First-principles data

Crystal & Symmetry & Method & Volume [Å³/atom] \\
\hline
Ca$_8$Ba$_7$LiO$_{16}$ & P1 & r²SCAN0 & 17.3 \\
Hg3Zn3Se4S2 & P-421m & r²SCAN+rVV10 & 24.1 \\
ordered Ge$_{0.75}$Si$_{0.25}$O$_2$ & P2$_1$/c & HSEsol & 8.7 \\
Be$_4$Au$_3$Pd$_2$Rh & Amm2 & SCAN & 12.3 \\
GeIrO$_4$ & Cmmm & r2SCAN & 10.1 \\
Pt$_{11}$Ni$_{13}$ & P$\bar{3}$m1 & r2SCAN & 13.2 \\
Co$_8$O$_9$ & P3m1 & r²SCAN+U & 11.4 \\
B$_5$C$_6$N$_5$ & P$\bar{6}$m2 & r²SCAN+rVV10 & 8.8 \\